{"compound": "cubic TiBi", "space_group": "P213", "method": "PBEsol+DMFT", "largest lasting moment of a d shell in the paramagnet [μB]": 0.160, "largest instantaneous moment of a d shell [μB]": 1.703, "mass enhancement of the quasiparticles": 1.238}